We ran hybrid DFT (HSE06) on AlIn3P2Sb2 [Cm] and found that its computed energy gap is 0.83 eV. When CuCdGaS3 [Cm] is calculated with HISS, the computed energy gap is 2.03 eV. When 27R-SiC [R3m] (+1.6% biaxial strain in (0001), no Poisson relaxation) is calculated with HSEsol, the computed energy gap is 2.78 eV. Measurements on unstrained SiC (6H, P63mc) find a band gap of 3.02 eV (298 K). When Ag5Cu3 [P4/mmm] (+0.75% uniaxial strain parallel to [110]) is calculated with hybrid DFT (HSE06), the computed energy gap is 0.00 eV.